According to r2SCAN+rVV10, a Pt (111) coating on SnO$_{2}$ (100) (rutile type) (remark: this method failed a lab check: a work of adhesion's change between two substrates) has a work of separation W$_{sep}$ of 1.39 J/m2, a W$_{ad}$ (capped at 2γ_metal) of 1.39 J/m2 and a Young contact angle θ$_{Y}$ of 110 degrees.